| Compound | Method | Remark | Result | measured |
|---|---|---|---|---|
| Ca(111) on an orthorhombic perovskite-type LaScO3(001) substrate | r2SCAN+rVV10 with HSE06 band edges | - | electron barrier 1.30 eV | - |
| Ru2P on ZnSe(001) | r2SCAN with HSE06 band edges | this method failed its lab check | electron barrier 1.25 eV; hole barrier 1.04 eV | - |
| Tb(10-11)/SrZrN2(10-14) | r2SCAN+rVV10 with HSE06 band edges | this method failed a lab check: a barrier's change between two metals on one substrate; 4f levels left out | electron barrier -0.28 eV; hole barrier 1.43 eV | - |
| As(0001)/Ca3SnO(110) | r2SCAN+rVV10 with HSE06 band edges | this method failed a lab check: a barrier's change between two metals on one substrate | electron barrier 0.65 eV; hole barrier -0.41 eV | - |
| PdCu on GaN(000-1) | r2SCAN with HSE06 band edges | this method failed its lab check | electron barrier 1.92 eV; hole barrier 1.24 eV | - |
| TiAl(101) on a Ga2O3(100) (β-gallia type) substrate | r2SCAN+rVV10 with HSE06 band edges | - | electron barrier 0.08 eV | - |
| YGa6 on O-terminated diamond(001) | r2SCAN with HSE06 band edges | this method failed its lab check | electron barrier 4.08 eV; hole barrier 1.22 eV | - |
| YRh on 3C-SiC(110) | r2SCAN with HSE06 band edges | this method failed its lab check | electron barrier 0.66 eV; hole barrier 1.56 eV | - |
| Ru on ZnSe(001) | r2SCAN with HSE06 band edges | this method failed a lab check: a barrier's change between two contacts on one III–V crystal; this method failed a lab check: a barrier's change between two nitrides or other such compounds on Si or Ge | electron barrier 1.56 eV; hole barrier 0.73 eV | - |
| Nb3Pt on In2AsP(001) | r2SCAN with HSE06 band edges | this method failed its lab check | electron barrier -0.04 eV; hole barrier 0.79 eV | - |
| amorphous Zr0.8Si0.2O2 on 4H-SiC | r2SCAN with hybrid band edges | a learned potential made the glass; this method failed a lab check: barrier for electrons | electron barrier 0.823 eV | - |
| P63/mmc Co(10-11) on I-42d AgAlTe2(110) | r2SCAN+rVV10 with HSE06 band edges | this method failed a lab check: a barrier's change between two metals on one substrate | electron barrier 0.88 eV; hole barrier 1.08 eV | - |
| YSe(100)/rhombohedral BaTiO3(11-20) | r2SCAN+rVV10 with HSE06 band edges | this method failed a lab check: a barrier's change between two metals on one substrate | electron barrier 0.18 eV; hole barrier 3.49 eV | - |
| LaPt5 on 3C-SiC(110) | r2SCAN with HSE06 band edges | this method failed its lab check | electron barrier 0.52 eV; hole barrier 1.70 eV | - |
| CoAl(110)/WS2(0001) | r2SCAN+rVV10 with HSE06 band edges | this method failed a lab check: a barrier's change between two metals on one substrate | electron barrier 0.65 eV; hole barrier 0.85 eV | - |
| Y on Si(001) | r2SCAN with HSE06 band edges | this method failed a lab check: a barrier's change between two contacts on one III–V crystal; this method failed a lab check: a barrier's change between two nitrides or other such compounds on Si or Ge | electron barrier 0.12 eV; hole barrier 0.99 eV | Y on Si: Schottky barrier for electrons = 0.4 eV (n-type), Schottky barrier for holes = 0.7 eV (p-type) |
| Hf(0001) on an antifluorite-type Li2O(110) substrate | r2SCAN+rVV10 with HSE06 band edges | - | electron barrier 2.28 eV | - |
| Fe3Si on c-BN(001) | r2SCAN with HSE06 band edges | this method failed its lab check | electron barrier 3.38 eV; hole barrier 2.40 eV | - |
| Al0.8La0.2O1.5 deposited on GaN | r2SCAN with hybrid band edges | a learned potential made the glass; this method failed a lab check: barrier for electrons | electron barrier 2.337 eV | - |
| Ti(11-20)–monolayer GeSe interface | r2SCAN+rVV10 with HSE06 band edges | the sheet didn't stay whole; this method failed a lab check: a barrier's change between two contacts, against spectra | electron barrier 1.146 eV; hole barrier 0.724 eV | - |
| ZrRu(110)/Ag2MoO4(110) | r2SCAN+rVV10 with HSE06 band edges | this method failed a lab check: a barrier's change between two metals on one substrate | electron barrier 1.06 eV; hole barrier 2.43 eV | - |
| V3Sn(110)/AlAs(110) | r2SCAN+rVV10 with HSE06 band edges | this method failed a lab check: a barrier's change between two metals on one substrate | electron barrier 0.73 eV; hole barrier 1.25 eV | - |
| Ni(111) on an orthorhombic perovskite-type LaScO3(001) substrate | r2SCAN+rVV10 with HSE06 band edges | - | electron barrier 2.50 eV | - |
| Ni3N(0001)/cubic CdS(111)A | r2SCAN+rVV10 with HSE06 band edges | this method failed a lab check: a barrier's change between two metals on one substrate | electron barrier 1.02 eV; hole barrier 1.09 eV | - |